Simulation summary

Calculations on Nd$_4$O$_5$Se(0001) (P-3m1) with r²SCAN yield a surface energy γ of 1.00 J/m2.
Calculations on the (101) surface of Si5O2N2 (P21) with r²SCAN yield a surface energy γ of 1.36 J/m2.
Calculations on orthorhombic CaSnO$_3$(100) with r²SCAN yield a surface energy γ of 1.49 J/m2.
With r²SCAN, we obtain for the (001) face of TcO(PO$_4$) (P4/n) a surface energy γ of 0.06 J/m2.